DFT results

Within ωB97X-D3(BJ), gaseous CHBr2 (name: dibromomethyl radical) is found to have a Hirshfeld charge on the C atom of -0.10 e, a Hirshfeld charge on the H atom of 0.07 e, a Hirshfeld charge on each Br atom of 0.02 e, a Hirshfeld spin population on the C atom of 0.66, a Hirshfeld spin population on the H atom of 0.04 and a Hirshfeld spin population on each Br atom of 0.15.

Within ωB97X-D3(BJ), gaseous CCl2I⁺ (singlet, cation of: dichloroiodomethyl radical) is found to have a Hirshfeld charge on the C atom of 0.08 e, a Hirshfeld charge on each Cl atom of 0.25 e and a Hirshfeld charge on the I atom of 0.41 e.